With HSE06 at r²SCAN's lattice, we obtain for Si on Zr's site next to Si on Zr's site in monoclinic ZrO2 (P21/c) (charge +1, C1 symmetry) an average Si–O bond length over 4 neighbors, defect's Si with the shorter nearest-O distance, 72-site supercell, single k-point of 1.643 Å and an average Si–O bond length over 3 neighbors, defect's Si with the longer nearest-O distance, 72-site supercell, single k-point of 1.788 Å.